monoclinic osmium oxide (OsO4) (C2/c, no. 15), at 1.5 GPa; rev-vdW-DF2; strong-absorption onset (α = 10 μm⁻¹): 3.179 eV; spectral reflectance at 589 nm: 20.72 %; optical constant n at 589 nm: 2.671; optical constant k at λ = 589 nm: 0.000; optical constant n at 193 nm: 1.726; optical constant k at λ = 193 nm: 1.374
rhombohedral NOZr3 (R-3, no. 148); MACE-MPA-0 (machine-learned potential); G_Hill: 84.80 GPa; aggregate Young's modulus Y (VRH): 221.2 GPa; C11: 304.9 GPa; C12: 126.3 GPa; C13: 135.3 GPa; C33: 290.9 GPa
trigonal Cs2O6PdTe (P-3m1, no. 164); DFT-PBEsol; lowest zone-center optical phonon frequency (negative if imaginary): 30.08 cm⁻¹; average high-frequency dielectric constant: 3.819; n∞ (orientational average): 1.954; Δn (ne − no): 0.652
triclinic AsBa4Hg2P3 (P1, no. 1), P1 order with 38% unlike pairs; hybrid DFT (HSE06); formation energy: -0.96 eV/atom